Calculated properties

1. Mg$_{2}$BiPO$_{6}$ (Cmcm): PBEsol+D3(BJ) calculated band gap 3.64 eV